TiNi6Ge4 (P-6m2, hexagonal) by DFT-HSE06 -> density of states within about 0.4 eV of the Fermi level 0.384 states/eV per atom
Y5AgCu2 (I4/mcm), neutral Cu vacancy, 32-atom cell by DFT-PBEsol -> density of states within about 0.4 eV of the Fermi level 1.222 states/eV per atom
Ag2Au9Sr3 (C2/m, monoclinic), neutral vacant Sr site (16-fold site), 28-atom simulation cell by DFT-r2SCAN -> density of states within about 0.4 eV of the Fermi level 0.280 states/eV per atom
GaPt5Mg (P4/mmm, tetragonal), neutral vacant Mg site, 28-atom simulation cell by HISS -> density of states within about 0.4 eV of the Fermi level 0.512 states/eV per atom
GaAuZr4 (P4/mcc, tetragonal), neutral interstitial Au, 24-atom simulation cell by DFT-PBEsol -> density of states within about 0.4 eV of the Fermi level 1.024 states/eV per atom
ScCrO4 (Cmcm), Mo substituting for Cr, 1 in 6 by r2SCAN+rVV10 -> density of states within about 0.4 eV of the Fermi level 0.279 states/eV per atom, spin polarisation near the Fermi level 99.99 %, net spin moment of the cell 6 μB, largest spin moment on one atom 1.162 μB
AlNi3Ca2Si4 (P-4m2, tetragonal), Tl dopant on an Al site, 1 out of 4 by DFT-r2SCAN -> density of states within about 0.4 eV of the Fermi level 0.382 states/eV per atom
Sn3GaLa4 (Pmm2, orthorhombic), Pb dopant on a Ga site, 1 out of 4 by DFT-PBEsol -> density of states within about 0.4 eV of the Fermi level 0.837 states/eV per atom
PdMg11Ca (C2/m, monoclinic), Cd dopant on a Mg site (next to 10 Mg), 9.09% Cd-doped by AM05 -> density of states within about 0.4 eV of the Fermi level 0.463 states/eV per atom
Pd3Sc3Mg2 (P63/mcm, hexagonal) by DFT-PBEsol -> density of states within about 0.4 eV of the Fermi level 0.750 states/eV per atom
WCrN2 (Cm, monoclinic) by vdW-DF-cx -> density of states within about 0.4 eV of the Fermi level 0.442 states/eV per atom, largest spin moment on one atom 2.293 μB
Sn3PdSr (I4mm, tetragonal), neutral vacant Pd site, 25-atom simulation cell by DFT-PBEsol -> density of states within about 0.4 eV of the Fermi level 0.358 states/eV per atom
Zn7Hf6 (R-3m, rhombohedral) by r2SCAN+rVV10 -> density of states within about 0.4 eV of the Fermi level 0.784 states/eV per atom
Sn2LaBa3O9 (P-3m1, trigonal), neutral La-on-Ba antisite (site 2 of 2), 30-atom simulation cell by r2SCAN+rVV10 -> density of states within about 0.4 eV of the Fermi level 0.572 states/eV per atom
Y8GeP3Se4 (R-3m, rhombohedral) by DFT-PBEsol -> density of states within about 0.4 eV of the Fermi level 0.294 states/eV per atom
Pt5Se7Te3 (Cm, monoclinic) by rVV10 -> density of states within about 0.4 eV of the Fermi level 0.350 states/eV per atom
A15 RhCr3 by DFT (LDA) -> density of states within about 0.4 eV of the Fermi level 1.422 states/eV per atom
AlIrSc2 (Fm-3m, cubic), neutral vacant Sc site, 32-atom simulation cell by HSE03 -> density of states within about 0.4 eV of the Fermi level 0.447 states/eV per atom
Sn2NbZrS8 (Pm, monoclinic), Ga dopant on a Sn site (site 2 of 2), 1 out of 8 by HSE06+D3(BJ) -> density of states within about 0.4 eV of the Fermi level 0.151 states/eV per atom
PdNb4Ta5 (P4/mmm, tetragonal), neutral Pd-on-Nb antisite (8-fold site), 40-atom simulation cell by r2SCAN+SOC -> density of states within about 0.4 eV of the Fermi level 0.967 states/eV per atom
Fe13Si3 (Pm-3m, cubic), Os dopant on a Fe site (site 3 of 4), 1 out of 26 by WC -> density of states within about 0.4 eV of the Fermi level 0.965 states/eV per atom, spin polarisation near the Fermi level 22.97 %, net spin moment of the cell 41.39 μB, largest spin moment on one atom 2.376 μB
Fe11Si5 (Pm-3m), Sb substituting for Si (site 2 of 3), 20% Sb by DFT (LDA) -> density of states within about 0.4 eV of the Fermi level 0.925 states/eV per atom, spin polarisation near the Fermi level 12.34 %, net spin moment of the cell 12.54 μB, largest spin moment on one atom 2.493 μB
PdCrO4 (I41md), Mo substituting for Cr, 1 in 4 by DFT-r2SCAN -> density of states within about 0.4 eV of the Fermi level 0.289 states/eV per atom, spin polarisation near the Fermi level 59.86 %, net spin moment of the cell 7.902 μB, largest spin moment on one atom 2.174 μB
In2CuAu9 (P4/mmm, tetragonal), neutral interstitial Au, 24-atom simulation cell by DFT-PBEsol -> density of states within about 0.4 eV of the Fermi level 0.305 states/eV per atom